Simulation summary

At the HSEsol+SOC level, the (11-20) face of LaTaSi3 (P63/mmc, #194) (12.4 Å thin film) shows an E_vac − E_F of 4.5 eV.

At the DFT-PBEsol level, the (100) face of Pt4Au (I4/m, #87) (9.4 Å thin film) shows an E_vac − E_F of 5.4 eV.

According to HSEsol, a (100)-oriented slab of SrScIn (thickness ≈ 7 Å, indices referred to the ordered cell, Sn substituted for the outermost In) has an E_vac − E_F of 3.2 eV.

At the r2SCAN+D3(BJ) level, the (10-10) surface of Mg3Y2Au4 (P-3m1) (8.2 Å film) (remark: doubtful: the cells may differ in a second way, such as a distortion that only some of them made, so their differences needn't come from the stated change) shows an E_vac − E_F of 3.3 eV.

At the DFT-PBEsol level, the (100) face of WRhPt (I4mm, #107) (11.0 Å thin film) shows an E_vac − E_F of 4.6 eV.

According to DFT-r2SCAN, the (010) surface of Y2Cu2Ga (C2/c) (10.8 Å film) has an E_vac − E_F of 3.4 eV.

According to DFT-r2SCAN, the (010) surface of TiNbAl6 (C2/m) (3.8 Å film) has an E_vac − E_F of 4.3 eV.

According to DFT-PBEsol, the (010) face of FePdSb4 (P21/c, #14) (12.7 Å thin film) has an E_vac − E_F of 4.3 eV.

According to r2SCAN+D3(BJ), the (010) face of TaV5C6 (C2/m, #12) (13.3 Å thin film) has an E_vac − E_F of 4.3 eV.

At the v2-sregTM level, the (100) face of Pt2Au (I4/mmm, #139) (8.4 Å thin film) shows an E_vac − E_F of 5.2 eV.

At the DFT-PBEsol level, the (101) surface of La2Y4Sn3O2 (I4/mmm) (4.6 Å film) shows an E_vac − E_F of 2.6 eV.

At the r2SCAN+rVV10 level, the (001) face of MnPt3Cu (Cmcm, #63) (5.8 Å thin film) (remark: not the ground state) shows an E_vac − E_F of 5.1 eV.